Computed values

r²SCAN gives MgCdCu3Sn (No. 186) (keeping the MgCdCu3Ga lattice) a bulk modulus of 156 GPa.

r²SCAN gives Sc5SeO4 (R-3m) a bulk modulus of 155 GPa.